Computed values

Compound & Theory & Remark & 0 K thermochemical threshold energy [eV] \\
\hline
gas-phase dissociative ionization e⁻ + GaMeEt → GaMe⁺ + C2H5 + 2 e⁻ & r2SCAN-D4//ωB97X-D3(BJ) & not checked against measurements & 8.92 \\
electron-impact ion-pair formation of Zr⁺ and Br⁻ from gas-phase ZrBr & ωB97M-V//ωB97X-D3(BJ) & not checked against measurements; a ground state's spin is unsure; an atom's spin-orbit lowering may be too small & 7.23 \\